oxygen vacancy near the a-ZrO2/a-Al2O3 interface, 0.6 Å deep in a-ZrO2, measured from interface 1
functional: DFT-HSE06
remark: one site in one model; shallow levels aren't counted; a lower structure may be missing
stable charge with the Fermi level at the VBM of amorphous ZrO2: 2 e
stable charge with the Fermi level at the CBM of amorphous ZrO2: 0.00 e